1. Sr2TiIrO6 (space group Fm-3m): r2SCAN Bader volume averaged over Sr sites 15.6 Å3, Bader volume averaged over Ti sites 6.7 Å3, Bader volume averaged over Ir sites 11.4 Å3, Bader volume averaged over O sites 11.9 Å3
2. Cs2Pd2Te4U (space group C2/m, no. 12): r²SCAN+rVV10 Bader volume averaged over Cs sites 37.7 Å3, Bader volume averaged over Pd sites 21.6 Å3, Bader volume averaged over U sites 21.9 Å3, Bader volume averaged over Te sites 38.3 Å3